At the TASK level, Fr$_{2}$BaSrF$_{6}$ (space group Fm-3m, #225) shows a theoretical band gap of 8.90 eV.
At the HSE06 hybrid DFT level, tetragonal TaNbCu3Al3 (space group P4mm) (+3% biaxial strain in the (001) plane) shows a theoretical band gap of 0.00 eV.
At the PET-OMAD-S (machine-learned potential) level, zinc-blende GaBi (space group F-43m) shows a Poisson's ratio (Hill average) of 0.327, a longitudinal speed of sound in a polycrystal of 2.853 km/s, a transverse speed of sound in a polycrystal of 1.445 km/s and an elastic Debye temperature of 152.5 K.
According to Stillinger-Weber (force field), Cd$_{5}$HgSe$_{3}$Te$_{3}$ (space group P3m1, #156) has a lowest optical phonon at the zone centre (negative if imaginary) of 26.27 cm⁻¹.